- KIn3S4 (Cm, no. 8): r²SCAN+rVV10 mass per unit volume 3.82 g/cm³, energy above the convex hull of competing phases 61 meV atom⁻¹, cohesive energy per atom 3.52 eV atom⁻¹